Simulation summary

α-cristobalite SiO₂(101) with 4.9 Q³ silanols/nm², O atom (in C2H7HfO2S; bonded to C and Hf; one of 2 alike) of the adsorbed product of the step O-Hf(OMe)3* + H2S → O-Hf(OMe)2(SH)* + MeOH (earlier: Hf(OMe)4 monomer binds at O-H and loses OMe as MeOH), coverage 0.61 per nm² by PBEsol ΔSCF on r²SCAN+rVV10 geometries (remark: its lab check passed, but had no case like this; the product may have lower forms) -> core-level O 1s binding energy (from the vacuum level of the adsorbate-free surface, calibrated to one measured line) 537.34 eV, core-level O 1s binding-energy shift (relative to the substrate's own line) -0.61 eV
Rh(111) with adsorbed CH₂CHCHCH₂ by rev-vdW-DF2 -> shortest bond from adsorbate C to surface Rh 2.17 Å, longest C-C bond length within the adsorbate 1.46 Å
HfRhSn [P6̄2m, No. 189], r2SCAN structure by LAK + Boltzmann transport with a constant relaxation time (remark: the same calculation in r2SCAN missed its lab check on Hall coefficients for a constant mean free path; so anisotropic that a polycrystal's value can lie far from the mean; numerically unsure, as it hardly conducts in one direction) -> ordinary weak-field Hall coefficient at 295 K (negative if electron-like) (field along a) 5.62 ×10⁻¹⁰ m³/C, ordinary weak-field Hall coefficient at 295 K (negative if electron-like) (field along c) -37.5 ×10⁻¹⁰ m³/C, ordinary weak-field Hall coefficient at 295 K (negative if electron-like) (averaged over directions) -8.76 ×10⁻¹⁰ m³/C
gaseous SiCl2(OEt), name: dichloro(ethoxo)silicon by binary-encounter-Bethe (BEB) theory on Hartree-Fock orbitals with an ωB97M-V threshold (remark: not checked against measurements) -> total electron-impact ionization cross section at 10 eV 0.195 Å², total electron-impact ionization cross section at 12 eV 0.424 Å², total electron-impact ionization cross section at 15 eV 1.53 Å², total electron-impact ionization cross section at 20 eV 4.82 Å², total electron-impact ionization cross section at 30 eV 9.79 Å², total electron-impact ionization cross section at 50 eV 14.1 Å²
bare RuAl(110), C atom (bonded to 3 H and N; one of 2 alike) of intact adsorbed SiMe3(NMe2), coverage 1.00 per nm² by r²SCAN ΔSCF on r²SCAN+rVV10 geometries (remark: not checked against measurements) -> core-level C 1s binding-energy shift (relative to C bonded to 3 H and N in gaseous SiMe3(NMe2), after adding the adsorbate-free surface's work function) -0.72 eV, initial-state part of the C 1s shift (relative to C bonded to 3 H and N in gaseous SiMe3(NMe2), after adding the adsorbate-free surface's work function) 1.46 eV, final-state (screening) part of the C 1s shift (relative to C bonded to 3 H and N in gaseous SiMe3(NMe2), after adding the adsorbate-free surface's work function) -2.18 eV
the gas-phase dissociation ZnCl(NSi2H6) → Zn(NSi2H6) + Cl by PBE0-D3(BJ)//ωB97X-D3(BJ) (remark: not checked against measurements) -> bond dissociation energy at 0 K 4.46 eV
gaseous TiCp(OH)2, name: (cyclopentadienyl)dihydroxotitanium by ωB97X-D3(BJ) -> zero-point energy 3.016 eV
gas-phase reaction HfCpCl3 + Si(O)(OSiH3)2 → Hf(OSi(OSiH3)2(cyclo[CHCHCHCHCH]))Cl3, second reactant: a molecular model of a silanone, which is an Si=O; surface modeled: silica by r²SCAN-D4//ωB97X-D3(BJ) (remark: not checked against measurements; the new group bends back onto the metal, which a surface may not allow) -> reaction enthalpy at 298 K -226.2 kJ/mol
4H-silicon carbide [P6₃mc, No. 186], W interstitial (Wᵢ), net spin 0 μB at charge +2 and 1 μB at charge +1 by HSE06 (remark: such values missed their lab check) -> relaxation energy (charge +2, from the geometry of charge +1) 0.43 eV, Huang Rhys factor (charge +2, from the geometry of charge +1) 16, effective phonon energy (charge +2, along the +2/+1 configuration coordinate) 23 meV, relaxation energy (charge +1, from the geometry of charge +2) 0.46 eV, Huang Rhys factor (charge +1, from the geometry of charge +2) 13, effective phonon energy (charge +1, along the +2/+1 configuration coordinate) 29 meV
Si_Al–C_N complex at the 180° domain wall lying in the (213̄0) plane of wurtzite AlN, an IDB* with a kink every 2½ cells, whose step moves those kinks, charge 0, defect at (0.333, 0.667, 0) and (-0.333, 0.333, 0) of the non-polar parent's cell, one defect per 82 Å² of wall by HSE06 on r²SCAN+rVV10 geometries (remark: not checked against measurements) -> binding energy to the wall (positive if they attract) 0.073 eV, size of its energy difference between the two domains 0.000 eV
gas-phase dissociative electron attachment e⁻ + Ge(O)Me → GeO⁻ + CH3 by ωB97M-V//ωB97X-D3(BJ) (remark: not checked against measurements) -> thermochemical threshold energy at 0 K 0.31 eV
NH₂N* dissociation to NH₂* + N* at the (211) surface of iridium by harmonic transition-state theory on RPBE//rev-vdW-DF2 -> log10 of the forward rate constant in s⁻¹ (200 °C) 5.2, log10 of the forward rate constant in s⁻¹ (300 °C) 6.5, log10 of the forward rate constant in s⁻¹ (400 °C) 7.3, log10 of the backward rate constant in s⁻¹ (300 °C, per site at unit coverages) -6.7
bare monoclinic HfO2(-111), ordered monolayer of the thiol C4H10S (R-SH → RS* + H*, R = butyl, H* on a surface anion), 2.29 molecules per nm², 1 per cell by optB88-vdW on rev-vdW-DF2 geometries (remark: not checked against measurements) -> reaction energy per molecule (from the uncoated surface and the gas, negative if favourable) -1.94 eV
F_O defect in amorphous InGaZnO₄, mean over sites, Fermi level at the conduction band minimum, against ½F2 and ½O2 by HISS (remark: a learned potential made the glass; not checked against measurements; some sites trap no further electrons) -> formation energy (charge +1) -0.48 eV
gas-phase ligand exchange Ni(acac)2 + BH3 → NiH(acac) + BH2OC(CH3)(CHC(CH3)(O)), acac: acetylacetonate by ωB97M-V//ωB97X-D3(BJ) (remark: not checked against measurements; a ground state's spin is unsure) -> reaction enthalpy at 298 K -7.0 kJ/mol, Gibbs energy of reaction at 100 °C and 1 bar -16.4 kJ/mol, Gibbs energy of reaction at 200 °C and 1 bar -19.8 kJ/mol, Gibbs energy of reaction at 300 °C and 1 bar -23.3 kJ/mol, Gibbs energy of reaction at 400 °C and 1 bar -26.9 kJ/mol
amorphous In-Ga-Zn oxide (In:Ga:Zn = 4:2:3), Zn atom (bonded to 4 O; 3.79 Å from the defect) at interstitial H (charge -1; as H on metal; nearest metals Zn at 1.6 Å, In at 2.1 Å, In at 2.9 Å, In at 3.0 Å and In at 3.1 Å) by r2SCAN (remark: such values missed their lab check; a learned potential made the glass; usually not the lowest form at this charge) -> quadrupole coupling C_Q of ⁶⁷Zn -19.6 MHz, field-gradient asymmetry η 0.25
interstitial H in a non-crystalline In-Ga-Zn mixed oxide (In:Ga:Zn = 1:2:1 by moles of metal), charge -1, as a hydroxyl whose O is bonded to Ga at 1.88 Å, In at 2.31 Å, with the next O 1.72 Å from H by r2SCAN (remark: a learned potential made the glass; this method's wavenumbers just missed their lab check) -> harmonic O-H stretch wavenumber 3317 cm-1, O-H bond length 0.983 Å, Bader charge of H 0.61 e
diamond cubic silicon, Y interstitial (Yᵢ), net spin 1 μB at charge +2 and 2 μB at charge +1 by HISS (remark: the spin is unsure; such barriers missed their lab check, and real ones can be far lower) -> Marcus capture barrier (electron capture at charge +2) 0.93 eV, Marcus capture barrier (hole capture at charge +1) 2.21 eV
β-Si₃N₄(0001) with 6.0 OH/nm² and 6.0 NH/nm², pyridine adsorbed, 1.50 nm² cell by transition-state theory on r²SCAN+rVV10 (remark: not checked against measurements; the slab has a lower form) -> Arrhenius activation energy of molecular desorption (250 °C) 0.70 eV, log10 of the prefactor of molecular desorption in s⁻¹ (250 °C) 16.4, log10 of the rate constant of molecular desorption in s⁻¹ (150 °C) 8.0, log10 of the rate constant of molecular desorption in s⁻¹ (250 °C) 9.6, log10 of the rate constant of molecular desorption in s⁻¹ (350 °C) 10.7, log10 of the rate constant of molecular desorption in s⁻¹ (450 °C) 11.4
bare Cu(110), reaction Hf(NMe2)4 → C8H23HfN4* + H* (by C-H scission; Hf(NMe2)4 = tetrakis(dimethylamido)hafnium) at a full inhibitor layer of butanethiol (bound by BuSH → C4H9S* + ½ H2; 5.6 per nm²), less one molecule per cell,, 1.08 nm² cell, gas at 10 Pa by transition-state theory on r²SCAN+rVV10 (remark: not checked against measurements; a product has no bond to the surface, and might desorb; assumes that the H is carried off; the inhibitors move aside, over an unknown barrier; with estimated vibrations) -> log10 of the net rate per site in s⁻¹, ignoring competing reactions (150 °C) -20.1, log10 of the net rate per site in s⁻¹, ignoring competing reactions (250 °C) -17.3, log10 of the net rate per site in s⁻¹, ignoring competing reactions (350 °C) -15.4
Ru(0001)-(2×2) with 0.25 ML of O in hcp sites, Cl atom (in Cl2Si; bonded to Si, and to Ru of the surface) of reacted SiCl4 (split into Cl2Si (on O and Ru) and 2 × Cl (on Ru)), coverage 0.99 per nm² by PBEsol ΔSCF on r²SCAN+rVV10 geometries (remark: its lab check passed, but had no case like this; other products may be lower) -> core-level Cl 2p3/2 binding energy (from the Fermi level, calibrated to one measured line) 198.83 eV
polar Pca2₁ HfO₂ containing Ga on 18.8% of cation sites together with compensating O-site vacancies on 4.69% of O sites, stress-free, one quasi-random Hf26Ga6O61 cell by r²SCAN+rVV10 (remark: not checked against measurements) -> lattice constant a 5.202 Å, lattice constant b 4.989 Å, lattice constant c 5.036 Å
Si_Hf defect at the head-to-tail 90° (011) domain wall in Pca21 HfO₂, a twin that exchanges b and c, by the operation (a,c,b), charge 0, defect at (0.5, 0.5, 0) of the non-polar parent's cell, one defect per 74 Å² of wall by HSE06 on r²SCAN+rVV10 geometries (remark: not checked against measurements) -> size of its energy difference between the two domains 0.013 eV
zinc-blende gallium arsenide [F4̄3m, No. 216], complex formed by the Ga vacancy and substitutional N on the As site (V_{Ga}–N_{As}), charge -1, spin 1, about Cs symmetry, nucleus: As with 4 Ga at 2.45 to 2.48 Å, 4.08 Å from the atom with the most spin, mean of 2 alike by HSE06 (remark: the isotropic part lacks core polarization; in a test radical the isotropic part was over 25% off the all-electron value) -> isotropic ⁷⁵As hyperfine coupling a 10.0 MHz, axial ⁷⁵As hyperfine coupling b (A∥ = a + 2b) 8.66 MHz
interstitial B at the Σ3 (112)[1-10] symmetric tilt grain boundary in L12 Al3Sc, one solute atom per 1.64 nm² by r2SCAN (remark: not checked against measurements; the host has moments that may be an artifact; the cut leaves faces that lie above the crystal's plain ones) -> Rice-Wang change in the work of separation per solute atom (negative if embrittling) (solute left where the cleavage finds it) 0.24 eV, change in the work of separation per area (solute left where the cleavage finds it) 0.02 J/m², free-surface segregation energy from an interstitial site in bulk Al3Sc (negative if bound) (solute left where the cleavage finds it) -0.97 eV
aqueous oxidation of the Si-Si bond of Si(OH)-Si under the dimer of a nine-atom cage cut from Si(100) and capped with H (a cluster model of silicon) by peracetic acid, 3 further explicit waters, etchant at 1 mol/L, multistep oxidation by LC-ωPBE-D3(BJ)/SMD//B3LYP-D4 (remark: this method missed its lab check; the change with temperature is unreliable) -> log10 of the Eyring rate per bond in s⁻¹ (80 °C, 1 mol/L of etchant) -2.9
[Co(OH)₂(H₂O)₄]⁰(aq), octahedral, quartet by ωB97M-V/SMD//B3LYP-D4 with no outer waters -> Wiberg bond order from Co to hydroxide 0.31, Wiberg bond order from Co to water 0.11
4H-SiC (P63mc) doped with gallium to 3.0×10²¹ cm⁻³ (6.25% of the silicon sites), periodic array of neutral dopants, site beside 4 C (hexagonal), at the undoped r2SCAN lattice, site symmetry 3m, no spin-orbit coupling by HSE06 on r²SCAN geometries (remark: not checked against measurements; another form is close in energy, and other methods may prefer it; its carriers are neither clearly free nor bound) -> shift of the conduction band edge on doping (aligned at the host's cores) 0.183 eV, spectral weight kept by the conduction band edge 96 %, share of the conduction band edge on Ga 2.6 %, spin splitting of the conduction band edge (minority minus majority) 0.019 eV
gaseous RhO2, name: rhodium dioxide by ωB97M-V//ωB97X-D3(BJ) (remark: not checked against measurements) -> vertical electron affinity 2.65 eV, adiabatic electron affinity 2.73 eV
first intermediate in the aqueous cleavage of the Si-O bond of Si(OH)2F-OSi(OH)3 (a cluster model of SiO2) by acid hydrolysis with H3O⁺, 3 further explicit waters, etchant at 1 mol/L, associative path; at this point: adduct by B3LYP-D4/C-PCM -> Si-O distance (bond to the leaving group) 1.638 Å
elementary step Co(CH₂CHCH₂)(CO)₃* + * → Co(CO)₃* + CH₂CHCH₂* on Si-terminated CoSi₂(111) by optB88-vdW//rev-vdW-DF2 (remark: the same calculation in rev-vdW-DF2 missed its lab check; an adsorbed state has a lower form, perhaps behind a barrier; DFT didn't follow the whole path) -> activation barrier from the adsorbed reactant 0.86 eV
hydroxylated rutile SnO2(110), with 4.7 terminal OH and 4.7 bridging OH per nm², after adsorbing 1.6 HF per nm², 1.29 nm² cell by r²SCAN+rVV10 (remark: sensitive to the slab's thickness) -> mean Bader charge before the modification (surface Sn bonded to 1 F of the added atoms) 2.60 e, mean Bader charge after the modification (surface Sn bonded to 1 F of the added atoms) 2.65 e, mean length of the intact back bonds to O before the modification (surface Sn bonded to 1 F of the added atoms) 2.078 Å, mean length of the intact back bonds to O after the modification (surface Sn bonded to 1 F of the added atoms) 2.067 Å